r2SCAN run on KNaLiAg3P2 (R3m) finished: ΔEf = -0.36 eV per atom
r2SCAN run on γ-trititanium pentoxide, -2.4% uniaxial strain parallel to [100] finished: longest center-to-vertex distance in the Ti coordination polyhedron = 2.147 Å, average Poisson strain = 0.793 %